First-principles data

According to HISS+SOC, a (1 0 0) slab of KAuCl2 (space group C2/m) (4.1 Å film) has a calculated smallest direct gap of 5.772 eV. At the r2SCAN level, the (010) face of Li$_{5}$NBr$_{2}$ (space group Immm, #71) (thickness t = 9.0 Å) shows a calculated smallest direct gap of 1.605 eV. According to HISS, the (001) face of BaHfSe$_{3}$ (space group Cmcm, #63) (thickness t = 13.0 Å) has a calculated smallest direct gap of 2.027 eV. At the r2SCAN+rVV10 level, a 2D sheet of SnS (space group Cmc2$_{1}$, #36) (number of layers: 2) shows a calculated smallest direct gap of 1.734 eV. When bulk SnS (orthorhombic, Pnma) is measured, the smallest direct gap is 1.3 eV (bulk). According to sX-LDA, a 2D sheet of LiScI$_{4}$ (space group C2/m, #12) (number of layers: 2) has a calculated smallest direct gap of 2.352 eV. According to HSE06+D3, LaH2I (space group R-3m) has a calculated smallest direct gap of 3.447 eV and a hole mass (harmonic mean over directions) of 1.022 m_e. According to HSE12s, a thin (010)-oriented layer of Ba$_{3}$In$_{2}$Bi$_{4}$ (about 7 Å thick, orientation given in the ordered crystal's axes, with aluminum in place of the outermost indium) has a calculated smallest direct gap of 0.562 eV. At the HLE17 level, the (001) face of BaAg$_{2}$GeS$_{4}$ (space group I222, #23) (thickness t = 11.9 Å) shows a calculated smallest direct gap of 2.142 eV. According to HSE06+D3, a sheet of In4S2Se3Te (space group Pm) (1 layer) has a calculated smallest direct gap of 1.361 eV. According to HSE06, the (110) face of In$_{2}$AlP$_{3}$ (space group Cmc2$_{1}$, #36) (thickness t = 11.9 Å) has a calculated smallest direct gap of 2.375 eV. At the HSE06 level, the (11$\bar{2}$0) face of HgZn$_{4}$S$_{3}$Te$_{2}$ (space group R3m, #160) (thickness t = 4.1 Å) shows a calculated smallest direct gap of 3.126 eV. According to HSEsol, a (11-20) slab of CaHgI2 (space group R-3m) (19.7 Å film) has a calculated smallest direct gap of 3.868 eV. At the WC level, the (11$\bar{2}$0) face of Rb$_{2}$K$_{2}$BeAs$_{2}$ (space group R$\bar{3}$m, #166) (thickness t = 14.2 Å) (remark: doubtful: the gap is so narrow that the bands may be crossed or inverted) shows a calculated smallest direct gap of 0.060 eV. According to HISS, the (100) face of BeCdSe$_{2}$ (space group Pmn2$_{1}$, #31) (thickness t = 11.7 Å) has a calculated smallest direct gap of 3.375 eV. According to LDA, SrAl$_{2}$As$_{2}$ (space group P6$_{3}$/mmc, #194) (remark: doubtful: the gap is so narrow that the bands may be crossed or inverted) has a calculated smallest direct gap of 0.563 eV. According to HSE06, the (100) face of In$_{2}$GaAlTe$_{4}$ (space group I$\bar{4}$2m, #121) (thickness t = 4.1 Å) has a calculated smallest direct gap of 1.050 eV.